First-principles data

compound; space group; system; functional; remark; ordinary low-field Hall coefficient R_H for B ∥ a at 295 K (negative for electrons) [×10⁻¹⁰ m³/C]; 295 K ordinary Hall coeff. (low field, B along b, − for electrons, + for holes) [×10⁻¹⁰ m³/C]; low-field ordinary Hall coefficient R_H at 295 K for B ∥ c [×10⁻¹⁰ m³/C]; ordinary R_H at 295 K (low-field limit, directional average, negative if electron-like) [×10⁻¹⁰ m³/C]
orthorhombic Sn2Li7; #65; r2SCAN structure, axes c < a < b; r²SCAN + Boltzmann transport with a constant mean free path; "this method missed its lab check; a component's sign depends on the scattering that is assumed; so anisotropic that a polycrystal's value can lie far from the mean"; -7.55; -7.61; -18.3; -11.1